Q: What does r2SCAN give for a silicon monovacancy neighboring a gallium substitutional on silicon in 4H-SiC (Si(h)–Si(h) pair, M = 2 μB (q = -1), M = 3 μB (q = -2)) (remark: the same atoms are lower as another defect; the spin is unsure; may be a broken-symmetry spin state; the pair isn't bound at some charges; such values missed their lab check)?
A: The energy released on relaxing charge state -1 from the equilibrium geometry of charge state -2 to its own is 0.21 eV, the Huang–Rhys factor in charge state -1, starting from the geometry of charge state -2 is 2.9, the energy of the effective phonon mode at charge -1, 1D configuration coordinate for the -1/-2 transition is 53 meV, the energy released on relaxing charge state -2 from the equilibrium geometry of charge state -1 to its own is 0.21 eV, the Huang–Rhys factor in charge state -2, starting from the geometry of charge state -1 is 3.0 and the energy of the effective phonon mode at charge -2, 1D configuration coordinate for the -1/-2 transition is 54 meV.

Task: estimate the DD-r²SCAN result for a substitutional palladium atom in diamond (C) (total magnetic moment 3 μB for q = -1 and 2 μB for q = -2) (remark: such values missed their lab check).
Answer: energy released on relaxing charge state -1 from the equilibrium geometry of charge state -2 to its own 0.17 eV, Huang–Rhys factor in charge state -1, starting from the geometry of charge state -2 4.7, energy of the effective phonon mode at charge -1, 1D configuration coordinate for the -1/-2 transition 36 meV, energy released on relaxing charge state -2 from the equilibrium geometry of charge state -1 to its own 0.18 eV, Huang–Rhys factor in charge state -2, starting from the geometry of charge state -1 4.7 and energy of the effective phonon mode at charge -2, 1D configuration coordinate for the -1/-2 transition 37 meV

Task: estimate the HSE06 result for an interstitial lithium atom neighboring a titanium substitutional on hafnium in monoclinic HfO2 (total magnetic moment 1 μB for q = +2 and 0 μB for q = +1) (remark: the same atoms are lower as another defect; from an extrapolated curve; such values missed their lab check).
Answer: energy released on relaxing charge state +2 from the equilibrium geometry of charge state +1 to its own 1.02 eV and Huang–Rhys factor in charge state +2, starting from the geometry of charge state +1 29

Q: What does HSE06 give for an indium monovacancy neighboring a gallium antisite on the zinc site in InGaZnO4 (space group P2/m) (cation-ordered structure, In site coordinated by 6 O, average distance 2.19 Å, total magnetic moment 1 μB for q = -1 and 0 μB for q = -2) (remark: from an extrapolated curve; such values missed their lab check)?
A: The energy released on relaxing charge state -1 from the equilibrium geometry of charge state -2 to its own is 1.04 eV and the Huang–Rhys factor in charge state -1, starting from the geometry of charge state -2 is 32.

Task: estimate the HSE06 result for a nitrogen substitutional on oxygen in A-type La2O3 (μ_tot(q = +6) = 1 μB, μ_tot(q = +5) = 0 μB, q = +5 in a metastable atomic configuration) (remark: it has rearranged away from the named sites; one charge is never the lowest (negative U); an unsure charge correction; from an extrapolated curve; such values missed their lab check).
Answer: energy released on relaxing charge state +6 from the equilibrium geometry of charge state +5 to its own 1.48 eV and Huang–Rhys factor in charge state +6, starting from the geometry of charge state +5 42

Task: estimate the DD-RSH-CAM result for a bismuth substitutional on gallium in ordered Ga0.875Al0.125As (space group F-43m) (alloy with ordered site occupancy, 4a crystallographic site with 4 adjacent arsenic atoms, 2.46 Å away on average) (remark: unreliable, as a larger cell changes the relaxation energy greatly).
Answer: Franck–Condon relaxation energy on hole trapping by the 0 charge state 0.18 eV and average phonon energy ⟨ħω⟩ for hole trapping at a defect of charge 0 21 meV

Q: What does DD-r²SCAN give for an oxygen monovacancy neighboring a carbon substitutional on oxygen in beta-Ga2O3 (space group C2/m) (4-fold Ga-coordinated O site (mean distance 2.01 Å) and 3-fold Ga-coordinated O site (mean distance 1.87 Å), total magnetic moment 0 μB for q = +2 and 1 μB for q = +1, metastable configuration for q = +1) (remark: one charge is never the lowest (negative U); from an extrapolated curve; such values missed their lab check)?
A: The energy released on relaxing charge state +1 from the equilibrium geometry of charge state +2 to its own is 1.69 eV.

Q: What does DD-r²SCAN give for a tin monovacancy in tetragonal rutile SnO2 (total magnetic moment 1 μB for q = -3 and 0 μB for q = -4) (remark: an unsure charge correction; such values missed their lab check)?
A: The energy released on relaxing charge state -3 from the equilibrium geometry of charge state -4 to its own is 1.27 eV, the Huang–Rhys factor in charge state -3, starting from the geometry of charge state -4 is 36, the energy of the effective phonon mode at charge -3, 1D configuration coordinate for the -3/-4 transition is 31 meV, the energy released on relaxing charge state -4 from the equilibrium geometry of charge state -3 to its own is 1.41 eV, the Huang–Rhys factor in charge state -4, starting from the geometry of charge state -3 is 37 and the energy of the effective phonon mode at charge -4, 1D configuration coordinate for the -3/-4 transition is 34 meV.

Q: What does r2SCAN give for an antimony substitutional on hafnium in HfSiO4 (space group I4_1/amd) (total magnetic moment 0 μB for q = +1 and 1 μB for q = 0) (remark: one charge is never the lowest (negative U); such values missed their lab check)?
A: The energy released on relaxing charge state +1 from the equilibrium geometry of charge state 0 to its own is 1.19 eV, the Huang–Rhys factor in charge state +1, starting from the geometry of charge state 0 is 20, the energy of the effective phonon mode at charge +1, 1D configuration coordinate for the +1/0 transition is 52 meV, the energy released on relaxing charge state 0 from the equilibrium geometry of charge state +1 to its own is 1.30 eV, the Huang–Rhys factor in charge state 0, starting from the geometry of charge state +1 is 23 and the energy of the effective phonon mode at charge 0, 1D configuration coordinate for the +1/0 transition is 51 meV.

Q: What does DD-r²SCAN give for an antimony substitutional on yttrium in bixbyite Y2O3 (yttrium site having 6 oxygen neighbours, mean distance 2.28 Å, excess of spin-up over spin-down worth 0 μB at charge +2 and 1 μB at charge +1) (remark: one charge is never the lowest (negative U); such values missed their lab check)?
A: The energy released on relaxing charge state +2 from the equilibrium geometry of charge state +1 to its own is 2.02 eV, the Huang–Rhys factor in charge state +2, starting from the geometry of charge state +1 is 34, the energy of the effective phonon mode at charge +2, 1D configuration coordinate for the +2/+1 transition is 58 meV, the energy released on relaxing charge state +1 from the equilibrium geometry of charge state +2 to its own is 1.33 eV, the Huang–Rhys factor in charge state +1, starting from the geometry of charge state +2 is 28 and the energy of the effective phonon mode at charge +1, 1D configuration coordinate for the +2/+1 transition is 43 meV.

Task: estimate the DD-r²SCAN result for a vacancy of O in rhombohedral LaAlO3 (space group R-3c) (net spin 0 μB at charge +2 and 1 μB at charge +1) (remark: such values missed their lab check).
Answer: energy released on relaxing charge state +2 from the equilibrium geometry of charge state +1 to its own 1.25 eV, Huang–Rhys factor in charge state +2, starting from the geometry of charge state +1 32, energy of the effective phonon mode at charge +2, 1D configuration coordinate for the +2/+1 transition 33 meV, energy released on relaxing charge state +1 from the equilibrium geometry of charge state +2 to its own 1.28 eV, Huang–Rhys factor in charge state +1, starting from the geometry of charge state +2 33 and energy of the effective phonon mode at charge +1, 1D configuration coordinate for the +2/+1 transition 34 meV

Q: What does DD-r²SCAN give for an interstitial nitrogen atom in bixbyite In2O3 (space group Ia-3) (total magnetic moment 2 μB for q = +1 and 1 μB for q = 0) (remark: such values missed their lab check)?
A: The energy released on relaxing charge state +1 from the equilibrium geometry of charge state 0 to its own is 1.22 eV, the Huang–Rhys factor in charge state +1, starting from the geometry of charge state 0 is 32, the energy of the effective phonon mode at charge +1, 1D configuration coordinate for the +1/0 transition is 34 meV and the energy of the effective phonon mode at charge 0, 1D configuration coordinate for the +1/0 transition is 39 meV.

Task: estimate the DD-r²SCAN result for an osmium substitutional on gallium in zinc-blende GaP (space group F-43m) (total magnetic moment 1 μB for q = 0 and 2 μB for q = -1) (remark: the spin is unsure; such values missed their lab check).
Answer: energy released on relaxing charge state 0 from the equilibrium geometry of charge state -1 to its own 0.18 eV, Huang–Rhys factor in charge state 0, starting from the geometry of charge state -1 9.3, energy of the effective phonon mode at charge 0, 1D configuration coordinate for the 0/-1 transition 17 meV, energy released on relaxing charge state -1 from the equilibrium geometry of charge state 0 to its own 0.17 eV, Huang–Rhys factor in charge state -1, starting from the geometry of charge state 0 9.0 and energy of the effective phonon mode at charge -1, 1D configuration coordinate for the 0/-1 transition 17 meV

Task: estimate the r2SCAN result for an iron substitutional on silicon in sinoite (Si2N2O) (total magnetic moment 5 μB for q = -1 and 4 μB for q = -2) (remark: such values missed their lab check).
Answer: energy released on relaxing charge state -1 from the equilibrium geometry of charge state -2 to its own 0.73 eV, Huang–Rhys factor in charge state -1, starting from the geometry of charge state -2 13, energy of the effective phonon mode at charge -1, 1D configuration coordinate for the -1/-2 transition 45 meV, energy released on relaxing charge state -2 from the equilibrium geometry of charge state -1 to its own 0.70 eV, Huang–Rhys factor in charge state -2, starting from the geometry of charge state -1 12 and energy of the effective phonon mode at charge -2, 1D configuration coordinate for the -1/-2 transition 43 meV

Task: estimate the r2SCAN result for a rhenium substitutional on tungsten in 2H-WSe2 (total magnetic moment 1 μB for q = 0 and 0 μB for q = -1) (remark: one charge would lose its carrier to a band; from an extrapolated curve; such values missed their lab check).
Answer: energy released on relaxing charge state -1 from the equilibrium geometry of charge state 0 to its own 0.09 eV and Huang–Rhys factor in charge state -1, starting from the geometry of charge state 0 7.0

Q: What does HISS give for Si on Ge's site next to a vacancy of Ge in diamond-cubic Ge (space group Fd-3m) (net spin 0 μB at charge 0 and 1 μB at charge -1, in a metastable form at charge -1) (remark: the spin is unsure; a lower electronic state was found; the pair isn't bound at some charges; such values missed their lab check)?
A: The energy released on relaxing charge state 0 from the equilibrium geometry of charge state -1 to its own is 0.13 eV, the Huang–Rhys factor in charge state 0, starting from the geometry of charge state -1 is 16, the energy of the effective phonon mode at charge 0, 1D configuration coordinate for the 0/-1 transition is 8 meV, the energy released on relaxing charge state -1 from the equilibrium geometry of charge state 0 to its own is 0.17 eV, the Huang–Rhys factor in charge state -1, starting from the geometry of charge state 0 is 17 and the energy of the effective phonon mode at charge -1, 1D configuration coordinate for the 0/-1 transition is 10 meV.